SrCa$_5$Zn$_6$(010) (space group Cmmm, #65), 7.8 Å film / DFT-r2SCAN / average nearest-neighbor distance ⟨d$_{NN}$⟩ 3.125 Å / z$_{max}$ − z$_{min}$ of the slab's atomic positions 5.262 Å / separation of the closest pair of atoms 3.071 Å
Ca$_2$Pd$_6$Sb(100) (space group C2/m, #12), 19.0 Å film / DFT-r2SCAN / average nearest-neighbor distance ⟨d$_{NN}$⟩ 2.676 Å / z$_{max}$ − z$_{min}$ of the slab's atomic positions 17.04 Å / separation of the closest pair of atoms 2.541 Å
TiW$_3$(0001) (space group R$\bar{3}$m, #166), 5.5 Å film / DFT-r2SCAN / average nearest-neighbor distance ⟨d$_{NN}$⟩ 2.564 Å / z$_{max}$ − z$_{min}$ of the slab's atomic positions 4.430 Å / separation of the closest pair of atoms 2.508 Å
Ti3Cu (space group P4/mmm), (110) surface, 8.1 Å film / DFT-r2SCAN / average nearest-neighbor distance ⟨d$_{NN}$⟩ 2.616 Å / z$_{max}$ − z$_{min}$ of the slab's atomic positions 6.016 Å / separation of the closest pair of atoms 2.561 Å